Simulation summary

Within DFT (r2SCAN), the recoil ejection of Zn(SH) from the surface of zinc-blende ZnS(110), with one H2S for each top Zn, a third of them split into SH and H (kick along the outward normal to the group Zn(SH) as a whole, which has 3 Zn-S bonds to the surface and whose Zn lies 2.71 Å below the highest atom, 1.22 nm² cell at 0 K) (remark: on a coarse k-mesh that may miss the band edges) is found to have a calculated initial band gap of the slab (before the kick) of 3.72 eV. Within DFT (r2SCAN), the recoil ejection of SiO from the surface of 2×1 reconstructed Si₀.₅Ge₀.₅(100) surface, each dimer atom bearing one H, with O added at a density of 13.1 per square nanometre (whole SiO group kicked away from the surface along its normal, ligands shared with neighbours included, 3 Si-O and 1 O-Si surface bonds, Si 4.83 Å below the topmost atom, 1.22 nm² slab cell at 0 K) (remark: on a coarse k-mesh that may miss the band edges) is found to have a calculated initial band gap of the slab (before the kick) of 1.45 eV. Cleavage through a sheet of interstitial H in the (111) plane of carbon (#227) (1 H per 2 primitive in-plane unit cells (planar density 9.12 × 10¹⁴ cm⁻²), electrically neutral cell, cleaved between layers initially 1.54 Å apart, H on the relaxed fracture surface) was studied in DFT (r2SCAN) (remark: may depend on the slab's thickness; on a k-mesh that may miss the band edges), where its calculated slab E_g (incl. surface states) equals 0.46 eV. Within DFT (r2SCAN), the recoil ejection of AsH from the surface of GaAs(110) with OH on all top-layer Ga sites and H on all top-layer As sites, one per site (recoil group: whole AsH, direction: outward normal, As-Ga bonds to surface: 3, depth of group's As below highest atom: 2.08 Å, cell: 1.35 nm², temperature: 0 K) (remark: on a coarse k-mesh that may miss the band edges) is found to have a calculated initial band gap of the slab (before the kick) of 2.63 eV.